Simulation summary

Compound  Space group  Theory  Result
Ga<sub>4</sub>P<sub>2</sub>SbAs  I-4  DFT (PBEsol)  empirical Vickers hardness estimate 6.639 GPa; polycrystalline P-wave velocity 5.122 km/s; transverse elastic wave velocity in the polycrystal 2.985 km/s; Debye temperature from elastic constants 348.6 K
Si<sub>3</sub>Ge<sub>5</sub>  P-43m  GFN1-xTB (tight binding)  empirical Vickers hardness estimate 5.678 GPa; polycrystalline P-wave velocity 5.595 km/s; transverse elastic wave velocity in the polycrystal 3.080 km/s; Debye temperature from elastic constants 357.2 K
In<sub>2</sub>PAs  P2<sub>1</sub>3  PET-OMat-S (machine-learned potential)  empirical Vickers hardness estimate 3.852 GPa
Ga<sub>6</sub>P<sub>5</sub>N  P31m  DFT (PBE)  empirical Vickers hardness estimate 8.296 GPa; polycrystalline P-wave velocity 6.110 km/s; transverse elastic wave velocity in the polycrystal 3.587 km/s; Debye temperature from elastic constants 443.4 K
InAl<sub>2</sub>Ga<sub>3</sub>N<sub>6</sub>  P31m  DFT (PBEsol)  empirical Vickers hardness estimate 15.05 GPa; polycrystalline P-wave velocity 7.580 km/s; transverse elastic wave velocity in the polycrystal 4.259 km/s; Debye temperature from elastic constants 622.7 K
Al<sub>4</sub>GaInP<sub>6</sub>  C222  DFT (PBEsol)  empirical Vickers hardness estimate 6.659 GPa; polycrystalline P-wave velocity 6.727 km/s; transverse elastic wave velocity in the polycrystal 3.753 km/s; Debye temperature from elastic constants 449.9 K
In<sub>4</sub>AsN<sub>3</sub>  P-43m  GFN1-xTB (tight binding)  empirical Vickers hardness estimate 2.380 GPa; polycrystalline P-wave velocity 3.838 km/s; transverse elastic wave velocity in the polycrystal 1.600 km/s; Debye temperature from elastic constants 200.5 K
Ga<sub>3</sub>AlIn<sub>2</sub>N<sub>6</sub>  P1  DFT (PBEsol)  empirical Vickers hardness estimate 13.22 GPa; polycrystalline P-wave velocity 6.860 km/s; transverse elastic wave velocity in the polycrystal 3.779 km/s; Debye temperature from elastic constants 541.6 K
In<sub>3</sub>AlN<sub>4</sub>  P-43m  r²SCAN+D3(BJ)  empirical Vickers hardness estimate 10.22 GPa; polycrystalline P-wave velocity 6.271 km/s; transverse elastic wave velocity in the polycrystal 3.270 km/s; Debye temperature from elastic constants 451.8 K
InAlPSb  Cm  DFT (PBE)  empirical Vickers hardness estimate 4.497 GPa; polycrystalline P-wave velocity 4.628 km/s; transverse elastic wave velocity in the polycrystal 2.610 km/s; Debye temperature from elastic constants 284.8 K
Sn<sub>5</sub>GeC<sub>6</sub>  P31m  DFT (PBEsol)  empirical Vickers hardness estimate 14.72 GPa; polycrystalline P-wave velocity 6.359 km/s; transverse elastic wave velocity in the polycrystal 3.805 km/s; Debye temperature from elastic constants 506.4 K
Al4As3P  P-43m  DFT (PBEsol)  empirical Vickers hardness estimate 6.211 GPa; polycrystalline P-wave velocity 6.209 km/s; transverse elastic wave velocity in the polycrystal 3.482 km/s; Debye temperature from elastic constants 410.2 K
Sn<sub>2</sub>Si<sub>9</sub>Ge  Fmm2  r2SCAN meta-GGA  empirical Vickers hardness estimate 6.520 GPa; polycrystalline P-wave velocity 6.348 km/s; transverse elastic wave velocity in the polycrystal 3.626 km/s; Debye temperature from elastic constants 417.5 K
Ga<sub>3</sub>InSbP<sub>3</sub>  R3m  r2SCAN meta-GGA  empirical Vickers hardness estimate 6.457 GPa; polycrystalline P-wave velocity 5.201 km/s; transverse elastic wave velocity in the polycrystal 3.004 km/s; Debye temperature from elastic constants 346.2 K
Ga6P3SbAs2  C2  DFT (PBE)  empirical Vickers hardness estimate 6.451 GPa; polycrystalline P-wave velocity 5.096 km/s; transverse elastic wave velocity in the polycrystal 3.022 km/s; Debye temperature from elastic constants 349.6 K
Ga<sub>3</sub>Al<sub>3</sub>As<sub>4</sub>Sb<sub>2</sub>  Cm  DFT (PBE)  empirical Vickers hardness estimate 5.403 GPa; polycrystalline P-wave velocity 4.833 km/s; transverse elastic wave velocity in the polycrystal 2.820 km/s; Debye temperature from elastic constants 315.8 K